When YSnSi (Fdd2) is calculated with PET-OMAD-S (machine-learned potential) (remark: doubtful: the cell and its end members may not have kept one structure), the alloy formation enthalpy from the I41/amd parent compounds YSi₂ and YSn₂ is 70.75 meV/atom.